With HSE06 on r2SCAN geometries, we obtain for a Zn atom (bonded to 3 O; to 4 O without the defect; 2.26 Å from the defect) at an O vacancy (charge 0; the missing O was bonded to 2 In and 2 Zn; nearest metals In at 1.3 Å, In at 1.8 Å, Zn at 2.3 Å, Zn at 2.7 Å and Ga at 3.5 Å) in amorphous mixed oxide of indium, gallium and zinc in the atomic proportions 2:1:1 (remark: such values missed their lab check; a learned potential made the glass; includes a lasting rearrangement of the glass) an electric quadrupole interaction constant C_Q(⁶⁷Zn) of 47.9 MHz.
With r2SCAN, we obtain for a Zn atom (bonded to 3 O and 1 H; to 4 O without the defect; 1.89 Å from the defect) at an O vacancy holding one H (charge +1; as H on metal; the missing O was bonded to 1 In, 2 Ga and 1 Zn; nearest metals Ga at 2.0 Å, Ga at 2.0 Å, Zn at 2.1 Å, In at 2.4 Å and Zn at 3.7 Å) in amorphous InGaZnO4 of low density (5.24 g/cm³) (remark: such values missed their lab check; a learned potential made the glass; the structure isn't a minimum in HSE06) an electric quadrupole interaction constant C_Q(⁶⁷Zn) of -33.5 MHz and a quadrupole asymmetry parameter η of 0.45.
Calculations on a Zn atom (bonded to 4 O at 1.89 to 2.10 Å) in amorphous mixed oxide of indium, gallium and zinc in the atomic proportions 1:1:2 (defect-free, quenched sample 6) with HSE06 on r2SCAN geometries (remark: such values missed their lab check; a learned potential made the glass) yield an electric quadrupole interaction constant C_Q(⁶⁷Zn) of 26.4 MHz.
Calculations on a Zn atom (bonded to 4 O at 1.90 to 2.04 Å) (the lower in coupling of 2 such) in amorphous mixed oxide of indium, gallium and zinc in the atomic proportions 1:3:6 (defect-free, quenched sample 1) with HSE06 on r2SCAN geometries (remark: such values missed their lab check; a learned potential made the glass) yield an electric quadrupole interaction constant C_Q(⁶⁷Zn) of 24.2 MHz.